DFT results

Formula & System & Functional & Remark & Mean energy of the second-lowest majority-spin Mo d level in the conduction band (above the valence band edge) [eV] & Bottom of the second-lowest majority-spin Mo d level in the conduction band (above the valence band edge) [eV] & Top of the second-lowest majority-spin Mo d level in the conduction band (above the valence band edge) [eV] & Filling of the second-lowest majority-spin Mo d level in the conduction band [%] & Share on Mo of the second-lowest majority-spin Mo d level in the conduction band [%] \\
\hline
hexagonal ZnO (P63mc) in which Mo substitutes for 2.08% of the Zn (dopant concentration 8.8×10²⁰ cm⁻³) & non-SOC calculation, ordered array of neutral impurities, host at its undoped r2SCAN lattice constants & r2SCAN & not checked against measurements & 3.36 & 3.18 & 3.70 & 0.0 & 51 \\
molybdenum-doped SnO$_2$ (P42/mnm) with [Mo_Sn] = 5.7×10²⁰ cm⁻³ (2.08% of that sublattice) & non-SOC calculation, ordered array of neutral impurities, host at its undoped r2SCAN lattice constants & r2SCAN & not checked against measurements; dopant states pin the Fermi level, so the carrier count is an estimate & 2.86 & 2.86 & 2.87 & 0.0 & 77 \\